DFT results

## monoclinic TlInF₃ (C2/m), (010) surface plane, 6.5 Å thick layer
r2SCAN results
surface energy: 0.33 J/m2

## Ti2Mo2Ru (I4/mmm), (110) surface, 8.7 Å film
rev-vdW-DF2 results
remark: doubtful: it includes the strain energy of another functional's geometry
surface energy: 2.79 J/m2